Computed values

the gas-phase reaction InCl2(StBu) → InCl2(SH) + Me2C=CH2 was studied in PBE0-D3(BJ) (remark: not checked against measurements), where its Δ‡H at 298 K (one step) equals 191.9 kJ/mol and its single-step entropy of activation, ΔS‡, at 298 K and 1 bar equals 26 J/(mol K).
Within ωB97M(2)//PBE0-D3(BJ), the gas-phase reaction Ti(MeCp)(OiPr)3 → Ti(MeCp)(OH)(OiPr)2 + propene (remark: not checked against measurements) is found to have a Δ‡H at 298 K (one step) of 244.6 kJ/mol.
Within r2SCAN-D4//ωB97X-D3(BJ), the gas-phase formation of GeH3Cl and H2 from GeH4 and HCl by protonolysis (remark: the same calculation in ωB97M-V missed its lab check on activation energies) is found to have a 298 K activation enthalpy for the singlet channel measured from the separated-reactant asymptote of 151.1 kJ/mol.
TaF5 + SiH2Cl2 → TaHF4 + SiHCl2F (gas-phase ligand exchange) was studied in PW6B95-D3(BJ)//ωB97X-D3(BJ) (remark: not checked against measurements), where its 298 K activation enthalpy for the singlet channel measured from the separated-reactant asymptote equals 55.7 kJ/mol.
the gas-phase oxidative-addition pathway from Mo(CO)5 + SiH2Cl2 to MoH(SiHCl2)(CO)5 was studied in ωB97M-V//ωB97X-D3(BJ) (ωB97X-V for some structures) (remark: this method missed its lab check on activation energies), where its 298 K activation enthalpy for the singlet channel measured from the separated-reactant asymptote equals -79.3 kJ/mol.
Within PW6B95-D3(BJ)//ωB97X-D3(BJ), the gas-phase silylation GeCl4 + SiH2Cl2 → GeCl3SiHCl2 + HCl (remark: not checked against measurements) is found to have a 298 K activation enthalpy for the singlet channel measured from the separated-reactant asymptote of 239.3 kJ/mol.
the gas-phase reaction HN(CH3)2 + cyclo[OSiH2OSiH2OSiH2] → CH3N(CH3)SiH2OSiH2OSiH2OH (second reactant: a molecular model of a siloxane ring of three Si; surface modeled: silica) was studied in r2SCAN-D4//ωB97X-D3(BJ) (remark: not checked against measurements), where its 298 K activation enthalpy for the singlet channel measured from the separated-reactant asymptote equals 73.3 kJ/mol.
the bimolecular gas-phase addition step Si2H6 + MoO2Cl2 → MoO(SiH3O)(SiH3)Cl2 was studied in CCSD(T)//ωB97X-D3(BJ) (remark: not checked against measurements; its basis overbinds saddles with such heavy atoms, so the barrier is probably too low), where its 298 K activation enthalpy for the singlet channel measured from the separated-reactant asymptote equals 131.0 kJ/mol.
the gas-phase reaction Al(CH3)3 + SiH3NHSiH3 → Al(N(SiH3)2)(CH3)2 + CH4 (second reactant: a molecular model of an imide bridge; surface modeled: silicon nitride) was studied in ωB97M-V//ωB97X-D3(BJ) (remark: not checked against measurements), where its 298 K activation enthalpy for the singlet channel measured from the separated-reactant asymptote equals 11.3 kJ/mol.
the oxidative addition reaction Ru(dmbd)(CO)2 + H2O → RuH(dmbd)(OH)(CO)2 in the gas phase (dmbd: 2,3-dimethylbutadiene) was studied in PW6B95-D3(BJ)//ωB97X-D3(BJ) (remark: the same calculation in ωB97M-V missed its lab check on activation energies; part of the path wasn't followed, so the barrier may be higher), where its 298 K activation enthalpy for the singlet channel measured from the separated-reactant asymptote equals 101.5 kJ/mol.
the gas-phase reaction AlH(CH3)2 → Al(CH2)(CH3) + H2 was studied in PBE0-D3(BJ) (remark: the same calculation in ωB97M-V missed its lab check on main-group barriers), where its one-step enthalpy of activation, 298 K equals 280.9 kJ/mol and its single-step activation entropy at 298 K and 1 bar equals -9 J/(mol K).
the bimolecular gas-phase abstraction step CH3 + TaCl5 → CH3Cl + TaCl4 was studied in ωB97M-V//ωB97X-D3(BJ) (remark: this method missed its lab check on activation energies; strong spin-orbit coupling is left out), where its 298 K activation enthalpy for the doublet channel measured from the separated-reactant asymptote equals 42.9 kJ/mol.
the gas-phase reaction GaH2F → GaH + HF was studied in ωB97M(2)//PBE0-D3(BJ) (remark: not checked against measurements), where its Δ‡H at 298 K (one step) equals 237.3 kJ/mol.
Within r2SCAN-D4//PBE0-D3(BJ), the gas-phase reaction TiH(OiPr)3 → Ti(OiPr)2 + iPrOH (remark: not checked against measurements; the saddle lies below the separated products; the program warned about an electronic state; the products need a change of spin) is found to have a Δ‡H at 298 K (one step) of 247.2 kJ/mol.
Within PBE0-D3(BJ), the gas-phase reaction InH2(OEt) → InH2(OH) + C2H4 (remark: not checked against measurements) is found to have a Δ‡H at 298 K (one step) of 243.8 kJ/mol and a single-step entropy of activation, ΔS‡, at 298 K and 1 bar of 0 J/(mol K).
Within PBE0-D3(BJ)//ωB97X-D3(BJ) (ωB97X-V for some structures), the reaction MoCl4(g) + SiH2Cl2(g) → Mo(SiHCl2)Cl3(g) + HCl(g) (remark: not checked against measurements) is found to have an activation enthalpy at 298 K relative to the separated reactants on the triplet surface of 121.7 kJ/mol.
the gas-phase protolysis MoF5 + HCl → MoClF4 + HF was studied in CCSD(T)//ωB97X-D3(BJ) (remark: the same calculation in ωB97M-V missed its lab check on activation energies; its basis overbinds saddles with such heavy atoms, so the barrier is probably too low), where its 298 K activation enthalpy for the doublet channel measured from the separated-reactant asymptote equals 0.3 kJ/mol.
Within PBE0-D3(BJ), the gas-phase reaction Rh(allyl)(C2H4)2 + H2 → RhH(C2H4)2 + propene (remark: not checked against measurements; the saddle lies below the separated products; oxidative addition wasn't searched) is found to have an apparent enthalpy barrier of the single step at 298 K, relative to infinitely separated reactants of 41.6 kJ/mol and an activation entropy at 298 K and 1 bar for a single step, relative to separated reactants of -126 J/(mol K).
Within CCSD(T)//ωB97X-D3(BJ), the gas-phase reaction between SiF4 and SiCl2 yielding the insertion product SiCl2FSiF3 (remark: the same calculation in ωB97M-V missed its lab check on activation energies) is found to have a 298 K activation enthalpy for the singlet channel measured from the separated-reactant asymptote of 87.3 kJ/mol.
Within PBE0-D3(BJ)//ωB97X-D3(BJ), Ti(CH3)Cl3 + Si2H6 → TiH(CH3)Cl2 + SiH3SiH2Cl (gas-phase ligand exchange) (remark: not checked against measurements; the saddle lies below the separated products) is found to have a 298 K activation enthalpy for the singlet channel measured from the separated-reactant asymptote of 101.9 kJ/mol.
Within r2SCAN-D4//PBE0-D3(BJ), the gas-phase reaction Mo(OtBu)6 + H2O → Mo(OH)(OtBu)5 + tBuOH (remark: not checked against measurements; the barrier from the reactants' complex may be much higher) is found to have an apparent enthalpy barrier of the single step at 298 K, relative to infinitely separated reactants of 144.5 kJ/mol.
Within ωB97M-V//PBE0-D3(BJ), the gas-phase reaction TiCp(NMe2)3 + NH3 → Ti(NH2)(NMe2)3 + CpH (remark: not checked against measurements; the barrier from the reactants' complex may be much higher) is found to have an apparent enthalpy barrier of the single step at 298 K, relative to infinitely separated reactants of 125.4 kJ/mol, a ΔG‡ (298 K, 1 bar), one step, relative to separated reactants of 165 kJ/mol, a ΔG‡ (500 K, 1 bar), one step, relative to separated reactants of 195 kJ/mol and a ΔG‡ (700 K, 1 bar), one step, relative to separated reactants of 224 kJ/mol.
the gas-phase reaction Nb(NEt2)5 → Nb(NHEt)(NEt2)4 + C2H4 was studied in PBE0-D3(BJ) (remark: not checked against measurements), where its Δ‡H at 298 K (one step) equals 261.6 kJ/mol and its single-step entropy of activation, ΔS‡, at 298 K and 1 bar equals 3 J/(mol K).
the gas-phase protolysis Ti(N(CH3)2)4 + CH3OH → Ti(N(CH3)2)3(CH3O) + HN(CH3)2 was studied in r2SCAN-D4//ωB97X-D3(BJ) (remark: the same calculation in ωB97M-V missed its lab check on activation energies), where its 298 K activation enthalpy for the singlet channel measured from the separated-reactant asymptote equals -16.5 kJ/mol.
the gas-phase reaction RuO4 + cyclo[NHSiH2NHSiH2] → RuO3(cyclo[NSiH2NHSiH2])(OH) (second reactant: a molecular model of a silazane ring of two Si; surface modeled: silicon nitride) was studied in PW6B95-D3(BJ)//ωB97X-D3(BJ) (remark: not checked against measurements; a structure keeps a stray imaginary mode; spin-contaminated), where its 298 K activation enthalpy for the singlet channel measured from the separated-reactant asymptote equals 131.3 kJ/mol.
Within r2SCAN-D4//ωB97X-D3(BJ), the gas-phase oxidative addition Mo(CH2CHCH2)Cp(CO) + HCl → MoH(CH2CHCH2)CpCl(CO) (remark: the same calculation in ωB97M-V missed its lab check on activation energies; part of the path wasn't followed, so the barrier may be higher) is found to have a 298 K activation enthalpy for the singlet channel measured from the separated-reactant asymptote of -52.2 kJ/mol.
Within PBE0-D3(BJ), the gas-phase reaction B(vinyl)3 → BH(vinyl)2 + C2H2 (remark: not checked against measurements) is found to have a Δ‡H at 298 K (one step) of 223.8 kJ/mol and a single-step entropy of activation, ΔS‡, at 298 K and 1 bar of 17 J/(mol K).
Within ωB97M-V//ωB97X-D3(BJ), the gas-phase protolysis TaCl5 + CH3OH → Ta(CH3O)Cl4 + HCl (remark: this method missed its lab check on activation energies) is found to have a 298 K activation enthalpy for the singlet channel measured from the separated-reactant asymptote of -13.9 kJ/mol.
the gas-phase reaction SiH2(NEt2)2 + H2O → SiH2(NEt2)(OH) + HNEt2 was studied in r2SCAN-D4//PBE0-D3(BJ) (remark: not checked against measurements; the barrier from the reactants' complex may be much higher), where its apparent enthalpy barrier of the single step at 298 K, relative to infinitely separated reactants equals 47.8 kJ/mol.
Within r2SCAN-D4//ωB97X-D3(BJ), the gas-phase abstraction Ru(cymene)(chd) + H → Ru(cyclo[CH2CHCHCHCHCH])(cymene) + H2 (chd: 1,3-cyclohexadiene, cymene: p-cymene) (remark: the same calculation in ωB97M-V missed its lab check on activation energies) is found to have a 298 K activation enthalpy for the doublet channel measured from the separated-reactant asymptote of -17.9 kJ/mol.
the gas-phase reaction Sn(iPr)(NMe2)3 + NH3 → Sn(iPr)(NH2)(NMe2)2 + HNMe2 was studied in PBE0-D3(BJ) (remark: not checked against measurements; the barrier from the reactants' complex may be much higher), where its apparent enthalpy barrier of the single step at 298 K, relative to infinitely separated reactants equals 37.1 kJ/mol and its activation entropy at 298 K and 1 bar for a single step, relative to separated reactants equals -164 J/(mol K).
Within ωB97M-V//ωB97X-D3(BJ), the gas-phase ligand-exchange reaction Ga(CH3)3 + SiH3N(CH3)2 → Ga(N(CH3)2)(CH3)2 + SiH3CH3 (remark: not checked against measurements) is found to have a 298 K activation enthalpy for the singlet channel measured from the separated-reactant asymptote of 48.2 kJ/mol.